Calculated properties

| Compound | Symmetry | System | Method | Remark | Result |
|---|---|---|---|---|---|
| Sr3Fe2PdO9 | P-3m1 | - | r2SCAN | - | Curie temperature 354 K; mean field temperature 782 K; Curie Weiss temperature 782 K |
| Mn₃Nb₂Ru | #5 | - | r2SCAN | - | largest spin moment within a sphere 3.02 μB |
| Au(111) bonded to TiSi-terminated Ti₅Si₃(0001) | - | - | r2SCAN+rVV10 | this method failed its lab check | work of adhesion (at most twice the metal's surface energy) 2.15 J/m² |
| YPt2Al | P63/mmc | - | r2SCAN | - | field gradient Vzz (Pt) -6.43 ×10²¹ V/m²; field gradient's asymmetry (Pt) 0.00 |
| AuCdCsS₂ | #67 | - | r2SCAN+rVV10 | - | field gradient Vzz (Au) -53.7 ×10²¹ V/m²; field gradient's asymmetry (Au) 0.41; quadrupole coupling size (Au) 710 MHz; highest NQR line (Au) 365 MHz |
| AuO₃Se | #2 | Cl-on-O substitution (Cl_O), site 2i at 0.39 0.06 0.82 | DD-RSH-CAM | - | transition level above valence band (0/-1) 2.03 eV; transition level below conduction band (0/-1) 1.14 eV |
| Ba₃O₆Y₂ | #139 | F-on-O substitution (F_O), site 8g at 0 0.5 0.08, in the growth that favours it most | r2SCAN with HSE06 band edges | further charges may be stable | formation energy with Fermi level in mid gap -1.21 eV |
| AgBr₆CrK | #149 | - | HSE06 | - | sizes of the largest moments within atomic spheres (Cr) 3.02 μB; sizes of the largest moments within atomic spheres (Ag) 0.29 μB; sizes of the largest moments within atomic spheres (Br) 0.18 μB |
| CdCuGaS₃ | #8 | N-on-S substitution (N_S), site 2a at 0.15 0 0.87 | HSE06 | further charges may be stable | transition level above valence band (0/-1) 0.07 eV; transition level below conduction band (0/-1) 1.35 eV |
| ilmenite-type LiNbO₃ | - | antisite Li on the Nb sublattice (Li_Nb) | r2SCAN with HSE06 band edges | further charges may be stable | unpaired electrons (charge -1) 1 |
| amorphous Sc₀.₉Ti₀.₁O₁.₅₅ gate dielectric on GaN | - | - | r2SCAN with hybrid band edges | a learned potential made the glass; this method missed its lab check | hole barrier 0.943 eV |
| amorphous Al₀.₈Si₀.₂O₁.₆ gate dielectric on SiGe₃ | - | - | r2SCAN | a learned potential made the glass; this method failed its lab check | insulator density 2.727 g/cm³; insulator's optical permittivity 2.516 |
| Ti6AuIn | Pm-3 | 197Au Mössbauer spectrum | r2SCAN | - | quadrupole splitting (Au) 0.02 mm/s |
| HfSe3 on PtO2 | - | - | r2SCAN+rVV10 | - | interface dipole -0.226 eV |
| Zr5Mn4Au | P4/mmm | - | r2SCAN + spin-orbit coupling | - | magnetic anisotropy constant 0.48 MJ/m³; magnetic anisotropy energy 0.14 meV per magnetic atom |
| gillespite-type CrO₁₀Si₄Sr | - | at 300 K | r2SCAN+U | - | four phonon percent of heat carrying phonons scattering 12; tunnelling percent of conductivity 41 |
| Sb₂TeSe₂(0001) [R3m] grown on CdS(0001)A [P6₃mc] | - | - | r2SCAN+rVV10 | - | interface dipole -0.58 eV |
| Ir₂O₁₂Y₅(001) slab | #12 | Y termination above 2 O, from the bulk band edges | HSE06 | - | surface electron affinity 1.44 eV |
| Sr4Rh2Ag | Cm | - | r2SCAN | - | states at Fermi level 0.53 per eV per atom; unenhanced Sommerfeld coefficient 8.75 mJ/(mol K²) |
| Ba₂C₆MgN₆O₆ | #148 | Co-on-Mg substitution (Co_Mg), in equilibrium with the phases into which the crystal would decompose | r2SCAN with HSE06 band edges | - | formation energy with Fermi level at valence band top (charge +1) -0.34 eV |
| AlInS₃ | #36 | - | r2SCAN+rVV10 | - | vibrational free energy (298 K) 1 meV/atom |
| δ-O₃W | - | Nb-on-W substitution (Nb_W), site 2i at 0.25 0.52 0.22, in the growth that favours it most | r2SCAN with HSE06 band edges | - | formation energy with Fermi level in mid gap 1.15 eV |
| cubic diamond (C) | - | substitutional As impurity paired with a substitutional As impurity (As_C–As_C) | HSE06 | As_C–As_C(-2) is lower with its parts further apart; shallow levels aren't counted | lowest stable charge -2 e |
| B₂Ir₃Y | #191 | - | r2SCAN | - | field gradient Vzz (B) -0.31 ×10²¹ V/m²; quadrupole coupling size (B) 0.309 MHz; highest NQR line (B) 0.154 MHz |